DFT results

Q: What does HSE give for ZnNiLa2 [Amm2]?
A: The lowest optical phonon at the zone centre (negative if imaginary) is 39.83 cm⁻¹.

Q: What does r²SCAN give for SrO3 [Aea2] (at 10 GPa)?
A: The volume is 13 Å³ per atom.